Calculated properties

| Formula | Space group | System | Functional | Remark | Result | experiment |
|---|---|---|---|---|---|---|
| C$_{6}$Li | P6/mmm | (10$\bar{1}$0) surface plane, 7.5 Å film | DFT (PBEsol) | - | work function φ 5.58 eV | - |
| AlGe$_{16}$Sn$_{11}$Te$_{28}$ | Cm | - | BEEF-vdW | - | computed gap between the highest occupied and lowest unoccupied levels 0.000 eV | - |
| BaCoNiP2 | I-4m2 | (100) surface, 7.6 Å film | DFT (r2SCAN) | - | average DOS within approximately ±0.2 eV of the Fermi level 0.596 states/eV per atom | - |
| SrNiGe2 | Cmcm | (001) surface, 8.3 Å film | DFT (LDA) | - | average DOS within approximately ±0.2 eV of the Fermi level 0.657 states/eV per atom | - |
| Na2MnSnSe4 | I-4 | - | DFT (r2SCAN) | - | largest local magnetic moment (spin contribution) 4.404 Bohr magnetons | - |
| AsAuLa | P3m1 | - | MS-PBEl | doubtful: it includes the strain energy of another functional's geometry | formation enthalpy -1.10 eV atom⁻¹ | - |
| Al$_{4}$As$_{2}$InSb$_{3}$ | Cm | - | hybrid DFT (HSE06) | - | computed E$_{gap}$ 1.47 eV | - |
| In2SeS | Pmn21 | - | MACE-MPA-0 (machine-learned potential) | - | cell volume per atom 27.0 Å³/atom | - |
| Li$_{7}$Mn$_{5}$O$_{12}$ | P2/m | substitutional Cr on the Mn site (Cr$_{Mn}$) (site 1 of 3), 1 in 10 | DFT (PBEsol) | - | average DOS within approximately ±0.4 eV of the Fermi level 0.277 states/eV per atom; near-E$_{F}$ spin polarization -93.99 %; total spin moment per cell 25 Bohr magnetons; largest local magnetic moment (spin contribution) 2.369 Bohr magnetons | - |
| Ag$_{3}$Pt | Pm$\bar{3}$m | substitutional Mg on the Ag site (Mg$_{Ag}$), 1 in 24 | DFT (r2SCAN) | - | cell parameter a 4.049 Å; mean dopant–neighbour distance over the 12 closest atoms 2.849 Å; volume change per atom -0.165 % | - |
| Ni$_{12}$P$_{7}$Sc$_{2}$ | P$\bar{6}$ | - | DFT (PBEsol) | - | average DOS within approximately ±0.4 eV of the Fermi level 0.527 states/eV per atom | - |
| As$_{7}$Ga$_{3}$In$_{4}$ | Cm | substitutional Al on the In site (Al$_{In}$) (site 3 of 4), 1 in 12 | PET-MAD-S 1.6 (machine-learned potential) | - | substitutional energy -0.48 eV | - |
| Ca$_{2}$Ga$_{2}$O$_{5}$ | Ima2 | substitutional Ge on the O site (Ge$_{O}$) (4-fold site), 1 in 20 | optPBE-vdW | doubtful: it includes the strain energy of another functional's geometry | substitutional energy 8.47 eV | - |
| galena (PbS) | Fm-3m | Mg substituting for Pb, 1 in 16 | vdW-DF2 | - | computed widest gap in the density of states around E$_{F}$ 0.769 eV; computed gap between the highest occupied and lowest unoccupied levels 0.769 eV | undoped PbS (NaCl type, Fm-3m): band gap = 0.42 eV (300 K, direct) |
| Cr$_{2}$LaP$_{2}$ | I4/mmm | - | DFT (PBEsol) | - | formation enthalpy -0.85 eV atom⁻¹ | - |
| NaIrS2 | P-3m1 | (11-20) surface, 7.3 Å film | DFT (PBEsol) | - | computed minimum direct energy gap 0.369 eV | - |